Q: What does r2SCAN+D3(BJ) give for CaAg₈Zn₄ [C2/m, no. 12]?
A: The density of states within about 0.4 eV of the Fermi level is 0.324 states/eV per atom.

Task: estimate the DFT (r2SCAN) result for CuAg₃Ge₄P₄S₄ [R3m, no. 160].
Answer: formation energy -0.2 eV per atom

Q: What does DFT (r2SCAN) give for a neutral polonium vacancy in HfPo [P6₃/mmc, no. 194] (36-atom cell)?
A: The mean outward shift of the defect site's first shell of neighbours is -0.242 Å and the largest shift of a host atom is 0.627 Å.

Task: estimate the r2SCAN+D3(BJ)-ATM+SOC result for MoAl₄ [Cm, no. 8].
Answer: density of states within about 0.4 eV of the Fermi level 0.334 states/eV per atom